Calculated properties

Task: estimate the SCAN+rVV10 result for In substituting for W in WO2 (space group Fm-3m) (1 in 8).
Answer: substitution energy -2.3 eV

Task: estimate the HSE06 result for Zn replacing Pt (next to 4 Co and 8 Pt) in CoPt$_3$ (space group Pmmm) (16.7% Zn doping).
Answer: density of states within about 0.4 eV of the Fermi level 0.396 states/eV per atom, spin polarisation near the Fermi level -6.23 %, net spin moment of the cell 5.257 μB and largest spin moment on one atom 2.473 μB

Task: estimate the HSE06 result for S replacing P (next to 1 Al and 3 Ga) in Ga$_2$AlBP$_4$ (space group P3m1) (1 of 16 replaced) (remark: doubtful: the k-mesh, or the interpolation on it, may be too coarse).
Answer: theoretical widest gap near the Fermi level 1.388 eV

Q: What does PBEsol give for a neutral Y-on-La antisite in La2Y2O (space group P4/mmm) (30-atom cell)?
A: The density of states within about 0.4 eV of the Fermi level is 1.006 states/eV per atom.

Task: estimate the PET-OMat-S (machine-learned potential) result for LiScZrCoCu$_2$Al$_3$ (space group Pm) (remark: doubtful: the cell and its end members may not have kept one structure).
Answer: energy of mixing from Sc2ZrCoCu2Al3 and Li2ZrCoCu2Al3 in the Amm2 structure 17.30 meV/atom

Task: estimate the r2SCAN result for Pd$_3$Cu$_7$ (space group C2/m).
Answer: shortest distance between two atoms 2.549 Å

Task: estimate the HSE06 result for Mg$_2$AgInS$_4$ (space group Cm).
Answer: volume 24 Å³/atom

Task: estimate the MACE-MPA-0 (machine-learned potential) result for a (110) slab of L21 CeCu2In (4.7 Å thick film).
Answer: surface energy 1.0 J/m2

Task: estimate the HSE06 result for a neutral Sr vacancy in Sr2FeAlO6 (space group P4/mmm) (40-atom cell, from the pure elements) (remark: doubtful: it includes the strain energy of another functional's geometry).
Answer: defect formation energy 10.3 eV

Task: estimate the GFN1-xTB (tight binding) result for RuSi$_7$Ge$_8$ (space group P$\bar{4}$m2) (far configuration).
Answer: theoretical gap between filled and empty levels 0.000 eV

Task: estimate the SOGGA result for a neutral N interstitial in Nb3MoCo8 (space group P3m1) (36-atom cell).
Answer: density of states within about 0.4 eV of the Fermi level 1.474 states/eV per atom, spin polarisation near the Fermi level -12.58 %, net spin moment of the cell 16.57 μB and largest spin moment on one atom 1.137 μB

Task: estimate the LDA result for a neutral Ba-site vacancy in LiBaSb (space group P6$_3$/mmc) (periodic cell with 24 atoms).
Answer: net spin moment of the cell 0.000 μB and largest spin moment on one atom 0.000 μB

Task: estimate the OFR2 result for SrPt$_2$SnAs (space group P2$_1$/m) (remark: doubtful: it includes the strain energy of another functional's geometry).
Answer: energy of formation -0.8 eV/atom

Q: What does HSE06 give for Ag$_4$Zn$_2$Ga$_5$ (space group C2/m)?
A: The theoretical band gap is 0.0 eV.

Q: What does vdW-DF2 give for a (11$\bar{2}$0) slab of SrCu$_3$ (thickness: approx. 10 Å) (remark: doubtful)?
A: The density of states within about 0.2 eV of the Fermi level is 0.509 states/eV per atom.

Task: estimate the Stillinger-Weber (force field) result for Hg2Zn2SeTe3 (space group P3m1).
Answer: volume 30 Å³/atom

Task: estimate the TM result for a (10$\bar{1}$0) slab of SrAu$_2$AgAl$_2$ (space group P$\bar{3}$m1) (11.5 Å thick layer).
Answer: work function 4.2 eV

Task: estimate the PET-OMat-S (machine-learned potential) result for Nb$_4$C$_5$ (space group I4/m).
Answer: elastic constant C44 121.8 GPa, highest zone-centre vibration of the computed cell 660.5 cm⁻¹, Poisson's ratio (Hill average) 0.240, longitudinal speed of sound in a polycrystal 8.151 km/s, transverse speed of sound in a polycrystal 4.768 km/s and elastic Debye temperature 682.4 K

Q: What does PBEsol give for Ir replacing Zn (site 4 of 4) in 8H-ZnS (1 of 24 replaced) (remark: doubtful: the moment doesn't fit the electron count, so bands are partly filled on this k-mesh)?
A: The net spin moment of the cell is 2.75 μB and the largest spin moment on one atom is 1.218 μB.

Q: What does r2SCAN+SOC give for NaMgIrH$_6$ (space group F$\bar{4}$3m)?
A: The theoretical widest gap near the Fermi level is 3.852 eV and the theoretical gap between filled and empty levels is 3.852 eV.

Q: What does SOGGA give for a (100) slab of HfTa$_2$N (space group P4/nmm) (9.8 Å thick layer)?
A: The work function is 3.7 eV.

Task: estimate the PBEsol result for the (10-10) surface of TiMn2O6 (space group P-31m) (12.4 Å film) (remark: not the ground state).
Answer: theoretical band gap 0.0 eV

Task: estimate the PET-OMat-S (machine-learned potential) result for a neutral Hf-on-Pd antisite in Hf$_2$PdNi$_3$Al$_2$ (space group P3m1) (32-atom supercell, elemental reference states).
Answer: defect formation energy 2.9 eV

Task: estimate the HSEsol result for Br replacing Cl in a sheet of Y$_2$GeCl$_2$ (1 of 14 replaced).
Answer: theoretical widest gap near the Fermi level 0.492 eV and theoretical gap between filled and empty levels 0.492 eV